Computed values

- AlAsB2GaN3 [Pm, No. 6]: SCAN (remark: doubtful: it includes the strain energy of another functional's geometry) ΔH_mix relative to Ga3AlN3As (Pm) and B3AlN3As (Pm) 115.1 meV atom⁻¹